- α-quartz SiO2 (No. 154), As–Zr defect pair (As_{Si}–Zr_{Si}), net spin 0 μB at charge +1 and 1 μB at charge 0: DD-r²SCAN (remark: one charge is never the lowest (negative U); one vibration describes it poorly; such values missed their lab check) Huang–Rhys factor for lattice relaxation after the charge-state change 0 → +1, evaluated in charge state +1 130, effective vibrational energy ħΩ of the charge +1 state along the +1/0 configuration coordinate 24 meV, Huang–Rhys factor for lattice relaxation after the charge-state change +1 → 0, evaluated in charge state 0 110, effective vibrational energy ħΩ of the charge 0 state along the +1/0 configuration coordinate 27 meV, PL band width W(0 K) for hole capture by the 0 state 0.68 eV
- beta-Ga2O3, Hf–vacancy defect pair (Hf_{Ga}–V_{Ga}), on the Ga site with 4 O neighbours at a mean 1.84 Å and the Ga site with 4 O neighbours at a mean 1.84 Å, net spin 2 μB at charge +2 and 1 μB at charge +1: HSE (remark: one charge is never the lowest (negative U); the pair isn't bound at some charges; one vibration describes it poorly; such values missed their lab check) Huang–Rhys factor for lattice relaxation after the charge-state change +1 → +2, evaluated in charge state +2 62, effective vibrational energy ħΩ of the charge +2 state along the +2/+1 configuration coordinate 20 meV, Huang–Rhys factor for lattice relaxation after the charge-state change +2 → +1, evaluated in charge state +1 79, effective vibrational energy ħΩ of the charge +1 state along the +2/+1 configuration coordinate 30 meV
- beta-Si3N4, P–O defect pair (P_{Si}–O_{i}), net spin 1 μB at charge -2 and 0 μB at charge -3, in a metastable form at charge -3: r²SCAN (remark: one charge is never the lowest (negative U); one vibration describes it poorly; such values missed their lab check) Huang–Rhys factor for lattice relaxation after the charge-state change -3 → -2, evaluated in charge state -2 48, effective vibrational energy ħΩ of the charge -2 state along the -2/-3 configuration coordinate 31 meV, Huang–Rhys factor for lattice relaxation after the charge-state change -2 → -3, evaluated in charge state -3 37, effective vibrational energy ħΩ of the charge -3 state along the -2/-3 configuration coordinate 56 meV, PL band width W(0 K) for hole capture by the -3 state 0.53 eV
- rutile TiO2 (No. 136), vacancy on the Ti sublattice, net spin 2 μB at charge 0 and 1 μB at charge -1: HISS (remark: one charge is never the lowest (negative U); one vibration describes it poorly; depends on the cell's size; such values missed their lab check) Huang–Rhys factor for lattice relaxation after the charge-state change -1 → 0, evaluated in charge state 0 80, effective vibrational energy ħΩ of the charge 0 state along the 0/-1 configuration coordinate 20 meV, Huang–Rhys factor for lattice relaxation after the charge-state change 0 → -1, evaluated in charge state -1 59, effective vibrational energy ħΩ of the charge -1 state along the 0/-1 configuration coordinate 29 meV
- ZnO, Cu–vacancy defect pair (Cu_{Zn}–V_{O}), net spin 0 μB at charge +1 and 1 μB at charge 0: HSE (remark: a lower electronic state was found; one charge is never the lowest (negative U); one vibration describes it poorly; such values missed their lab check) Huang–Rhys factor for lattice relaxation after the charge-state change 0 → +1, evaluated in charge state +1 160, effective vibrational energy ħΩ of the charge +1 state along the +1/0 configuration coordinate 13 meV, effective vibrational energy ħΩ of the charge 0 state along the +1/0 configuration coordinate 20 meV
- AlN, substitutional Sb impurity at the N site, net spin 1 μB at charge +5 and 0 μB at charge +4, in a metastable form at charge +4: r²SCAN (remark: one charge is never the lowest (negative U); the spin is unsure; an unsure charge correction; one vibration describes it poorly; such values missed their lab check) Huang–Rhys factor for lattice relaxation after the charge-state change +4 → +5, evaluated in charge state +5 47, effective vibrational energy ħΩ of the charge +5 state along the +5/+4 configuration coordinate 21 meV, Huang–Rhys factor for lattice relaxation after the charge-state change +5 → +4, evaluated in charge state +4 63, effective vibrational energy ħΩ of the charge +4 state along the +5/+4 configuration coordinate 15 meV, FWHM at 0 K of the luminescence from electron capture by a centre of charge +5 0.41 eV
- InGaZnO4 (No. 10), Al–O defect pair (Al_{Zn}–O_{i}), with its cations ordered, net spin 0 μB at charge +1 and 1 μB at charge 0, in a metastable form at charge +1: r²SCAN (remark: a lower electronic state was found; one charge is never the lowest (negative U); one vibration describes it poorly; from an extrapolated curve; such values missed their lab check) Huang–Rhys factor for lattice relaxation after the charge-state change +1 → 0, evaluated in charge state 0 110
- α-Al2O3 (No. 167), C–vacancy defect pair (C_{Al}–V_{O}), net spin 1 μB at charge +2 and 0 μB at charge +1: HSE (remark: one charge is never the lowest (negative U); a lower electronic state was found; one vibration describes it poorly; such values missed their lab check) Huang–Rhys factor for lattice relaxation after the charge-state change +1 → +2, evaluated in charge state +2 24, effective vibrational energy ħΩ of the charge +2 state along the +2/+1 configuration coordinate 104 meV, Huang–Rhys factor for lattice relaxation after the charge-state change +2 → +1, evaluated in charge state +1 53, effective vibrational energy ħΩ of the charge +1 state along the +2/+1 configuration coordinate 57 meV, FWHM at 0 K of the luminescence from electron capture by a centre of charge +2 0.57 eV
- 4H-SiC (No. 186), S–H defect pair (S_{C}–H_{i}), on the quasi-cubic site of C, net spin 0 μB at charge +3 and 1 μB at charge +2: r²SCAN (remark: a lower electronic state was found; it has rearranged away from the named sites; one charge is never the lowest (negative U); the pair isn't bound at some charges; one vibration describes it poorly; such values missed their lab check) Huang–Rhys factor for lattice relaxation after the charge-state change +2 → +3, evaluated in charge state +3 17, effective vibrational energy ħΩ of the charge +3 state along the +3/+2 configuration coordinate 133 meV, effective vibrational energy ħΩ of the charge +2 state along the +3/+2 configuration coordinate 78 meV